CdNi3XeO8 (R-3m), start: HSE06 | DFT (HSE06) | HSE06 generalized Kohn–Sham gap underlying the G₀W₀ calculation 2.27 eV
CuAsTeSe (No. 156) | DFT-HSE06 | computed minimum direct band gap 1.03 eV
GaTaMoO7 (P21/c), no spin | r²SCAN+rVV10 | volume per atom 11 Å^3/atom
CuPdC (No. 194) | DFT-r2SCAN | net spin moment 0.0 Bohr magnetons per atom
MgPdC (Pmmn) | DFT-r2SCAN | net spin moment 0.0 Bohr magnetons per atom
Ta3AlN6 (No. 206) | r²SCAN+rVV10 | volume per atom 11 Å^3/atom
SrCaAlAsO6 (Cm) | DFT-r2SCAN | net spin moment 0.0 Bohr magnetons per atom
RuFeLaSrO6 (No. 4) | DFT-r2SCAN | computed bandgap 0.0 eV